formula; case; theory; remark; log10(r/s⁻¹) for barrier crossing per vacant site from the gas at 1 Torr and 25 °C; log10(r/s⁻¹) for barrier crossing per vacant site from the gas at 1 Torr and 250 °C; log10(r/s⁻¹) for barrier crossing per vacant site from the gas at 1 Torr and 600 °C; decadic logarithm of the barrier-crossing rate constant in s⁻¹ from the adsorbed state at 25 °C; decadic logarithm of the barrier-crossing rate constant in s⁻¹ from the adsorbed state at 250 °C
dimerized Si(100)-(2×1) with one terminal Si-Cl bond per dimer atom; "etch step (*Si)2(*SiCl)SiCl + HCl(g) → (*Si)2SiCl2 + *SiHCl (HCl breaking the Si-Si dimer bond; biaxially strained by +2%), 1.23 nm² cell"; transition-state theory on rev-vdW-DF2//r2SCAN+rVV10; "r2SCAN+rVV10 missed its lab check on barriers; a lower path may exist"; -19.0; -9.7; -4.6; -12.9; -2.9
amorphous SiO2 with 4.1 × 10¹⁴ F atoms/cm²; etch step (*O)2SiF2 + CF4(g) → (*O)SiF3 + *OCF3 (CF4 breaking the Si-O back bond), at the Si that starts bonded to F at 1.56, F at 1.58, O at 1.60 and O at 1.61 Å, whose 1.61 Å bond breaks, 1.45 nm² cell; transition-state theory on HSE06-D3(BJ)//r2SCAN+rVV10; "r2SCAN+rVV10 missed its lab check on barriers; one patch of a glass that a learned potential made; one site of one small amorphous model; the surface is metastable, as it has a lower form"; -53.6; -29.8; -16.9; -46.6; -21.6